r2SCAN+rVV10 predicts that SiH2Cl2 adsorbed on hydroxylated monoclinic ZrO2(-111), with 2.3 terminal OH, 2.3 bridging OH and 2.3 H2O per nm² (molecularly adsorbed at 0.75 per nm²) (remark: partly dissociated, with a bond stretched by over 18%; at best metastable, as a reacted form is lower in r2SCAN+rVV10; a bond of the surface opens) has a shortest Cl-Zr bond length between adsorbate and surface of 2.73 Å, a shortest Si-O bond length between adsorbate and surface of 1.69 Å, a closest H···Cl hydrogen-bonding contact, surface O-H as donor of 2.22 Å, a largest Δd(Si-Cl) on adsorption of 0.374 Å and a largest Δd(Si-H) on adsorption of -0.007 Å.